[r²SCAN] MgSbSe2I [C2/m], (100) surface, 19.8 Å film: surface energy σ = 0.2 J/m2
[optB86b-vdW] HfB (hafnium monoboride) [Cmcm, #63], (001) facet, d_slab = 6.4 Å (remark: doubtful: it includes the strain energy of another functional's geometry): surface energy σ = 3.0 J/m2
[MACE-MPA-0 (machine-learned potential)] Br1 Cl1 Cu1 O2 Sr2 [I4mm, #107], (100) facet, d_slab = 3.9 Å: surface energy σ = 0.6 J/m2
[GGA-PBEsol] Co1 Fe3 Ta2 [P6₃/mmc, #194], (101̄0) facet, d_slab = 12.2 Å: surface energy σ = 3.3 J/m2
[GAM] C1 F2 N2 Sr2 [P3̄m1, #164], (112̄0) facet, d_slab = 6.0 Å (remark: doubtful: it includes the strain energy of another functional's geometry): surface energy σ = 0.6 J/m2
[HSE] Al1 C1 Nb1 [P4/nmm, #129], (110) facet, d_slab = 6.6 Å (remark: doubtful: it includes the strain energy of another functional's geometry): surface energy σ = 1.1 J/m2
[HSE] Ag2TeS2Se [Cmc21], (010) surface, 8.4 Å film: surface energy σ = 0.0 J/m2
[GGA-PBEsol] Br5 Sb1 Sr4 [C2/m, #12], (100) facet, d_slab = 9.2 Å: surface energy σ = 0.2 J/m2
[r²SCAN] As2 Cu1 Lu1 Zn1 [P3m1, #156], (112̄0) facet, d_slab = 8.1 Å: surface energy σ = 0.9 J/m2
[GGA-PBEsol] Ag1 Au2 Cu2 Pd2 [C2/m, #12], (001) facet, d_slab = 11.8 Å: surface energy σ = 1.6 J/m2
[r²SCAN] Ga4 Pd1 Rh2 Y1 [R3̄m, #166], (112̄0) facet, d_slab = 8.4 Å: surface energy σ = 1.4 J/m2
[GGA-PBEsol] Ge1 La1 Pt2 [Pnma, #62], (100) facet, d_slab = 7.6 Å: surface energy σ = 1.5 J/m2
[PET-OMat-S (machine-learned potential)] Rh2 V1 [Pnma, #62], (010) facet, d_slab = 8.1 Å: surface energy σ = 2.2 J/m2
[PET-OMAD-S (machine-learned potential)] α-molybdenum diboride, (112̄0) facet, d_slab = 6.0 Å: surface energy σ = 2.4 J/m2
[mBEEF] Hf1 Ni1 Pd1 [I4mm, #107], (110) facet, d_slab = 6.9 Å (remark: doubtful: it includes the strain energy of another functional's geometry): surface energy σ = 1.5 J/m2
[HISS] Ir8 Rh1 [I4/mmm, #139], (100) facet, d_slab = 16.2 Å (remark: doubtful: it includes the strain energy of another functional's geometry): surface energy σ = 3.6 J/m2